Compound  Case  Method  Remark  BE(C 1s) relative to E<sub>vac</sub> of the surface prior to adsorption (single-line experimental calibration) [eV]
dried amorphous SiO2, with strained, exposed Si and 1.4 free OH per nm²  C atom (in C2H6Ga; bonded to 3 H and Ga; one of 2 alike) of reacted GaMe3 (split into C2H6Ga (on O) and CH3 (on Si)), coverage 0.69 per nm²  r2SCAN ΔSCF on r2SCAN+rVV10 geometries  its lab check passed, but had no case like this; one small patch, and a learned potential made the glass; the surface is metastable, as it has a lower form; other products may be lower  289.75
hydroxylated m-HfO<sub>2</sub>(-111) with terminal and bridging OH coverages of 2.3 and 2.3 nm⁻²  C atom (in C13H17HfO; bonded to H, 2 C and Hf; one of 8 alike) of the adsorbed product of the step O-H* + Hf(MeCp)2Me(OMe) → O-Hf(MeCp)2(OMe)* + CH4, coverage 0.76 per nm²  HSE06 ΔSCF on r2SCAN+rVV10 geometries  its lab check passed, but had no case like this; the product may have lower forms  289.81